Simulation summary

DFT (r2SCAN) predicts that La2ScPd3Sn4 (P-4m2) has an EFG Vzz (La) of 7.04 ×10²¹ V/m², a La-site field-gradient asymmetry parameter of 0.49, a magnitude of CQ(La) of 35.1 MHz, a highest-frequency La NQR line of 7.33 MHz, an EFG Vzz (Sc) of -0.70 ×10²¹ V/m² and a Sc-site field-gradient asymmetry parameter of 0.00.

r2SCAN+rVV10 predicts that triclinic C₁₇H₁₄O₃S (P-1) has an EFG Vzz (S) of 8.24 ×10²¹ V/m², a S-site field-gradient asymmetry parameter of 0.08, a magnitude of CQ(S) of 13.8 MHz and a highest-frequency S NQR line of 6.92 MHz.